Computed values

Ag2Sc4O7 [P63/mmc] was studied in r²SCAN+rVV10, where its cell volume per atom equals 13.3 Å^3/atom.
AlZr$_{3}$N$_{2}$ (aluminum zirconium nitride) [No. 194] was studied in r2SCAN, where its ρ$_{calc}$ equals 6.11 g/cc, its energy above the lowest-energy combination of other phases equals 46 meV atom⁻¹, its cohesive energy E$_{c}$ equals 6.48 eV per atom and its N(E$_{F}$) equals 0.39 per eV per atom.